Computed values

At the transition-state theory on optB88-vdW//r2SCAN+rVV10 (no better than guessing on published processes) level, the initial uptake of trimethylaluminium after the inhibitor aniline (100 Pa; a full layer wherever it stays) on clean Ru(0001) surface versus an a-Al₂O₃ surface with 7.2 OH groups per nm² (precursor at 10 Pa) (remark: r2SCAN+rVV10 missed its lab check on sticking probabilities; first steps on ideal surfaces, not a film's selectivity; one patch of a glass that a learned potential made; the slab has a lower form; this approach missed its lab check on selectivity; uptake on Ru(0001) may be too high) shows an orders of magnitude by which uptake on Ru(0001) is faster than on Al₂O₃ at 150 °C of 0.0.